Simulation summary

[r2SCAN] a-InGaZnO4 model prepared by cooling at 3 K/ps, 13 O atoms (those within 4 Å of the defect) at interstitial H (charge -1; as H on metal; nearest metals Zn at 1.6 Å, Zn at 1.8 Å, Ga at 2.8 Å, Ga at 3.0 Å and In at 3.1 Å) (remark: not checked against measurements; a learned potential made the glass; usually not the lowest form at this charge; without the cell's charged background, about 0.2 eV higher per unit of positive charge): mean initial-state O 1s binding-energy shift (relative to the same atoms without the defect) = -0.09 eV